At the HSE06+D3(BJ) level, Zr2S2SeTe [P3m1] (+1% biaxial strain in the (0001) plane) shows a N(E) within ~0.2 eV of E_F of 0.168 states/eV per atom, a ΔE vs. the undeformed cell of 2.142 meV per atom and an average in-plane normal stress (+ tensile, − compressive) of 1.432 GPa.